Computed values

Crystal; Space group; Method; Electronic DOS in a window of about ±0.4 eV centered on the Fermi energy [states/eV per atom]; Mixing energy relative to TaRu2In and ZrRu2In in the P4/mmm structure [meV per atom]
Zr-Ta-Ru-In compound Zr2TaRu6In3; Cmmm, #65; r2SCAN+SOC; 0.479; -14.30